bare TiN(100) slab, one impact of a neutral 15 eV Ar atom, 0° incidence, aimed 0.1 Å from the midpoint of the widest opening between the uppermost atoms, line of flight 1.40 Å from a top-layer N atom and 1.58 Å from a second top-layer N atom, T_slab = 0 K by r²SCAN molecular dynamics (remark: not checked against measurements; one trajectory, not a mean) -> number of broken bonds remaining in the slab 0.00
bare Ru(0001), one impact of a neutral 35 eV Ar atom, incident along the normal, on a line that passes 0.77 Å from Ru at the top and 1.30 Å from Ru 2.0 Å below the top, slab at 0 K by r²SCAN molecular dynamics (remark: not checked against measurements; one trajectory, not a mean) -> number of broken bonds remaining in the slab 0.00
Cl-terminated Si(100)-(2×1) (one Cl per dimer atom), one impact of a neutral 25 eV He atom, normal incidence at 0 K, aimed 0.1 Å off the highest Si, the path missing an Cl 1.9 Å above the top by 0.75 Å and a top-level Si by 0.10 Å by r²SCAN molecular dynamics (remark: not checked against measurements; one trajectory, not a mean) -> number of lost slab bonds between the atoms that remain, after relaxing 2, number of bonds created between the surviving slab atoms after relaxation 0.00